Calculated properties

According to r²SCAN+rVV10 with PBEsol's Born charges and ε∞, the perovskite polymorph of KTaO3 (single-domain (111) film, -2% epitaxial strain, R-3m phase, pseudocubic setting a ≤ b ≤ c, T = 0 K, fixed strain) (remark: this method missed its lab check; the soft mode is very sensitive to the pseudopotentials) has a mean static permittivity of 110, a static permittivity normal to the film of 139, a static permittivity along a of 110, a static permittivity along b of 110 and a static permittivity along c of 110.
At the HSE06 hybrid DFT level, cation-codoped polar orthorhombic Hf0.5Zr0.5O2 containing Ga (3.12% of cation sites) and P (3.12% of cation sites) (stress-free, Hf15Zr15GaPO64 SQS supercell, one configuration) shows a mean static permittivity (at fixed strain) of 24.6, a static permittivity along the long axis a (at fixed strain) of 19.7, a static permittivity along b (at fixed strain) of 25.4 and a static permittivity along the polar axis c (at fixed strain) of 28.7.
According to DFT-LDA, perovskite BaTiO3 with 1 Zn and 2 Nb both substituting for Ti per 8 formula units (single-domain Cm phase, lowest-energy configuration sampled, clamped at its stress-free lattice, 0 K, pseudocubic axes ordered a ≤ b ≤ c) (remark: the same calculation in r2SCAN+rVV10 missed its lab check; the cell is polar, so this may be a frozen ferroelectric's response) has a mean static permittivity of 89.9, a static permittivity along a of 87.8, a static permittivity along b of 87.8 and a static permittivity along c of 94.1.
At the r²SCAN+rVV10 level, monoclinic HfO2, space group P21/c, doped with terbium (18.8% of cation sites) and containing 4.69% compensating oxygen vacancies (stress-free, Hf26Tb6O61 SQS supercell, one configuration) shows a mean static permittivity (at fixed strain) of 16.9, a lowest principal static permittivity (at fixed strain) of 14.9, a middle principal static permittivity (at fixed strain) of 17.4 and a highest principal static permittivity (at fixed strain) of 18.3.
At the DFT (PBEsol) level, a (110)-oriented BaTiO3/BaSnO3 perovskite superlattice (2 and 2 cation planes in turn, stress-free, space group Pma2, pseudocubic axes a ≤ b, single domain at 0 K and fixed strain) (remark: the same calculation in r2SCAN+rVV10 missed its lab check; the cell is polar, so this may be a frozen ferroelectric's response) shows a mean static permittivity of 42.4, a static permittivity normal to the layers of 36.3, a static permittivity along a of 52.3, a static permittivity along b of 52.3 and a static permittivity along c of 22.6.
At the DFT-LDA level, rutile TiO2 with 2 In for Ti and 2 interstitial H in 8 formula units (lowest arrangement found, stress-free, space group Pm, the ideal rutile cell's axes a ≤ b, single domain at 0 K and fixed strain) (remark: the same calculation in r2SCAN+rVV10 missed its lab check; undoped rutile TiO2 comes out much too soft) shows a mean static permittivity of 61.6, a static permittivity along a of 64.6, a static permittivity along b of 71.6 and a static permittivity along c of 48.5.
According to DFT (PBEsol), monoclinic Hf0.5Zr0.5O2, space group P21/c, with Sn substituted on 6.25% of the cation sublattice (in-plane cell vectors of the polar phase's (111) plane scaled by +2% biaxial strain, own orientation of lowest energy, one special quasi-random Hf15Zr15Sn2O64 cell) (remark: not checked against measurements) has a mean static permittivity (at fixed strain) of 20.4, a static permittivity normal to the film (at fixed strain, with its long axis at about 55° to the film's normal, its twofold axis at about 55° to the film's normal and the normal within its obtuse angle) of 21.0, a mean optical permittivity of 5.29, a lowest principal static permittivity (at fixed strain) of 17.1, a middle principal static permittivity (at fixed strain) of 21.5 and a highest principal static permittivity (at fixed strain) of 22.6.
At the r²SCAN+rVV10 with PBEsol's Born charges and ε∞ level, BaTiO3 in the perovskite structure with 1 Sr and 1 Hf substituting for Ba and Ti, respectively, per 8 f.u. (single stress-free SQS, space group R3m, pseudocubic axes a ≤ b ≤ c, single-domain response at 0 K and constant strain) (remark: this method missed its lab check; the cell is polar, so this may be a frozen ferroelectric's response) shows a mean static permittivity of 43.7, a static permittivity along a of 43.7, a static permittivity along b of 43.7 and a static permittivity along c of 43.7.
According to DFT (PBEsol), a periodically repeated stack of (001)-oriented TiO2 and SnO2 layers on a common anatase lattice (5 then 1 cation planes, unstressed, s.g. I-4m2, ideal-anatase setting with a ≤ b, monodomain, 0 K, at constant strain) (remark: the same calculation in r2SCAN+rVV10 missed its lab check) has a mean static permittivity of 50.3, a static permittivity normal to the layers of 21.3, a static permittivity along a of 64.8, a static permittivity along b of 64.8 and a static permittivity along c of 21.3.
At the DFT (PBEsol) level, rutile-structured TiO2 with 1 lead substituted for titanium and 2 interstitially incorporated hydrogen per 16 formula units (configuration: lowest energy found, geometry: stress-free, space group: P1, axes: ideal rutile with a ≤ b, single domain, 0 K, fixed strain) (remark: the same calculation in r2SCAN+rVV10 missed its lab check; the rutile cell can't hold a distortion that may lower it; the cell is polar, so this may be a frozen ferroelectric's response; the gap is narrow, which makes responses unsure; undoped rutile TiO2 comes out much too soft) shows a mean static permittivity of 154, a static permittivity along a of 127, a static permittivity along b of 133 and a static permittivity along c of 202.
According to HSE06 hybrid DFT, monoclinic (P21/c) ZrO2 with Ba on 3.12% of the cation sites and Mo on 3.12% of the cation sites (stress-free, one quasi-random Zr30BaMoO64 cell) has a mean static permittivity (at fixed strain) of 22.3, a lowest principal static permittivity (at fixed strain) of 17.7, a middle principal static permittivity (at fixed strain) of 22.2 and a highest principal static permittivity (at fixed strain) of 26.9.
According to r²SCAN+rVV10, La+Mo co-substituted Hf0.5Zr0.5O2 with the tetragonal P42/nmc structure (cation-site fractions: 12.5% La, 6.25% Mo) (stress-free, Hf13Zr13La4Mo2O64 SQS supercell, one configuration) (remark: this method missed its lab check; the tetragonal cell is distorted, and is tetragonal only on average) has a mean static permittivity (at fixed strain) of 37.7, a lowest principal static permittivity (at fixed strain) of 22.7, a middle principal static permittivity (at fixed strain) of 38.2 and a highest principal static permittivity (at fixed strain) of 52.0.
According to r²SCAN+rVV10 with PBEsol's Born charges and ε∞, rock-salt MgO with 1 Ti for Mg and 2 Li for Mg in 16 formula units (lowest arrangement found, stress-free, space group I4/mmm, pseudocubic axes a ≤ b ≤ c, single domain at 0 K and fixed strain) (remark: this method missed its lab check; r2SCAN+rVV10 misses the rise in permittivity seen in real (Be,Mg)O films) has a mean static permittivity of 12.7, a static permittivity along a of 12.7, a static permittivity along b of 12.7 and a static permittivity along c of 12.7.
At the DFT-LDA level, a (111) superlattice of perovskite BaTiO3 and CaTiO3 (1 and 1 cation planes in turn, stress-free, space group R3, pseudocubic axes a ≤ b ≤ c, single domain at 0 K and fixed strain) (remark: the same calculation in r2SCAN+rVV10 missed its lab check; the cell is polar, so this may be a frozen ferroelectric's response) shows a mean static permittivity of 57.7, a static permittivity normal to the layers of 62.7, a static permittivity along a of 57.7, a static permittivity along b of 57.7 and a static permittivity along c of 57.7.
At the DFT (PBEsol) level, t-Hf0.5Zr0.5O2:Tb (P42/nmc) with 6.25% Tb on the cation sublattice and 1.56% charge-compensating V_O on the O sublattice (stress-free, Hf15Zr15Tb2O63 SQS supercell, one configuration) (remark: the same calculation in r2SCAN+rVV10 missed its lab check; functionals disagree widely) shows a mean static permittivity (at fixed strain) of 49.4, a lowest principal static permittivity (at fixed strain) of 22.6, a middle principal static permittivity (at fixed strain) of 56.4 and a highest principal static permittivity (at fixed strain) of 69.4.
At the DFT-LDA level, perovskite CaTiO3 with 2 Bi for Ca and 2 Sc for Ti in 8 formula units (one quasi-random cell, stress-free, space group P1, pseudocubic axes a ≤ b ≤ c, single domain at 0 K and fixed strain) (remark: the same calculation in r2SCAN+rVV10 missed its lab check; the perovskite cell's tilts and polarity may come from its cation order; the cell is polar, so this may be a frozen ferroelectric's response; r2SCAN+rVV10 overestimates undoped CaTiO3's permittivity) shows a mean static permittivity of 98.8, a static permittivity along a of 97.8, a static permittivity along b of 122 and a static permittivity along c of 76.4.
At the DFT-LDA level, the perovskite polymorph of LaLuO3 ((111) film at 0% biaxial strain, space group Pnma, pseudocubic axes a ≤ b ≤ c, single domain at 0 K and fixed strain) (remark: not checked against measurements) shows a mean static permittivity of 29.6, a static permittivity normal to the film of 30.6, a static permittivity along a of 26.6, a static permittivity along b of 26.6 and a static permittivity along c of 35.7.
At the r²SCAN+rVV10 with PBEsol's Born charges and ε∞ level, SrZrO3 in the perovskite structure with 1 Nb and 1 N substituting for Zr and O, respectively, per 8 f.u. (0 K clamped monodomain response, lowest-energy atomic arrangement found, zero-stress geometry in P1, axes apc ≤ bpc ≤ cpc) (remark: this method missed its lab check; the cell is polar, so this may be a frozen ferroelectric's response) shows a mean static permittivity of 37.6, a static permittivity along a of 40.4, a static permittivity along b of 37.8 and a static permittivity along c of 34.7.
According to DFT-LDA, Hf0.5Zr0.5O2 in the monoclinic P21/c phase, La substituting on 12.5% of cation sites and F on 6.25% of anion sites (stress-free, Hf14Zr14La4O60F4 SQS supercell, one configuration) has a mean static permittivity (at fixed strain) of 19.3, a lowest principal static permittivity (at fixed strain) of 17.2, a middle principal static permittivity (at fixed strain) of 19.0 and a highest principal static permittivity (at fixed strain) of 21.5.
At the DFT (PBEsol) level, polar Pca2₁ Hf0.25Zr0.75O2 containing Ga on 6.25% of cation sites together with compensating O-site vacancies on 1.56% of O sites (stress-free, Zr23Hf7Ga2O63 SQS supercell, one configuration) shows a mean static permittivity (at fixed strain) of 27.9, a static permittivity along the long axis a (at fixed strain) of 22.1, a static permittivity along b (at fixed strain) of 28.4 and a static permittivity along the polar axis c (at fixed strain) of 33.2.
According to r²SCAN+rVV10 with PBEsol's Born charges and ε∞, CaTiO3 in the perovskite structure with 4 Na and 4 Ta substituting for Ca and Ti, respectively, per 8 f.u. (one special quasirandom structure, stress-free geometry, space group P1, pseudocubic a ≤ b ≤ c, mechanically clamped single domain at 0 K) (remark: this method missed its lab check; the perovskite cell's tilts and polarity may come from its cation order; the cell is polar, so this may be a frozen ferroelectric's response; its force constants are noisier than usual; r2SCAN+rVV10 overestimates undoped CaTiO3's permittivity) has a mean static permittivity of 106, a static permittivity along a of 131, a static permittivity along b of 109 and a static permittivity along c of 77.6.
At the DFT (PBEsol) level, rock-salt MgO with 4 Al for Mg and 2 Mg vacancies in 16 formula units (lowest arrangement found, stress-free, space group C2/m, pseudocubic axes a ≤ b ≤ c, single domain at 0 K and fixed strain) (remark: the same calculation in r2SCAN+rVV10 missed its lab check; r2SCAN+rVV10 misses the rise in permittivity seen in real (Be,Mg)O films) shows a mean static permittivity of 18.2, a static permittivity along a of 34.0, a static permittivity along b of 10.0 and a static permittivity along c of 10.6.
According to DFT (PBEsol), polar orthorhombic (Pca21) ZrO2 with Ge on 3.12% of the cation sites and Sn on 3.12% of the cation sites (stress-free, one quasi-random Zr30GeSnO64 cell) has a mean static permittivity (at fixed strain) of 26.7, a static permittivity along the long axis a (at fixed strain) of 22.0, a static permittivity along b (at fixed strain) of 29.0 and a static permittivity along the polar axis c (at fixed strain) of 29.2.
At the r2SCAN meta-GGA level, Al+P co-substituted Hf0.5Zr0.5O2 with the tetragonal P42/nmc structure (cation-site fractions: 3.12% Al, 3.12% P) (stress-free, Hf15Zr15AlPO64 SQS supercell, one configuration) (remark: the same calculation in r2SCAN+rVV10 missed its lab check; the tetragonal cell is distorted, and is tetragonal only on average; the cell is held, and may deform if free) shows a mean static permittivity (at fixed strain) of 41.3, a lowest principal static permittivity (at fixed strain) of 21.4, a middle principal static permittivity (at fixed strain) of 47.2 and a highest principal static permittivity (at fixed strain) of 55.3.